When HfPtSe4 (P2/m) (+2.4% biaxial strain in the (100) plane) is calculated with PBE+D3(BJ), the unit-cell edge length a is 5.744 angstrom, the b lattice parameter is 3.831 angstrom, the c-axis length is 6.246 angstrom, the mass density is 8.336 g cm⁻³, the ⟨d_NN⟩ is 2.584 angstrom and the shortest center-to-vertex distance in the Se coordination polyhedron is 2.557 angstrom.

We ran PBE+D3(BJ) on GeSSe (P3m1) (+1% uniaxial strain along [1-100]) and found that its strain energy is 0.787 meV atom⁻¹ and its uniaxial stress (+ tensile, − compressive) is 1.207 GPa.